DFT results

compound & space group & functional & result \\
\hline
BiHf₂Sb₅ & Cm & DFT-r2SCAN & mean Bi–neighbor distance (3 nearest neighbors) 3.069 Å; mean Sb–neighbor distance (3 nearest neighbors) 2.992 Å \\
Bi₃As₅Te₆ & Pm & DFT-PBEsol & mean Bi–neighbor distance (3 nearest neighbors) 2.899 Å; mean As–neighbor distance (3 nearest neighbors) 2.824 Å \\
BiYAl₂O₆ & Cm & DFT-HSE06 & mean Bi–neighbor distance (3 nearest neighbors) 2.167 Å; mean Y–neighbor distance (3 nearest neighbors) 2.136 Å \\